{"compound": "Sb2STe2", "space_group": "C2/m", "method": "PET-MAD-S 1.6+D3(BJ) (machine-learned potential)", "minimum optical phonon frequency ω_min at the Γ point (imaginary modes negative) [cm⁻¹]": -44.91}
{"compound": "CuPt-ordered In₀.₅Ga₀.₅Sb", "system": "(11-20) surface, 9.1 Å film", "method": "PBE", "CBM depth below vacuum [eV]": 4.0}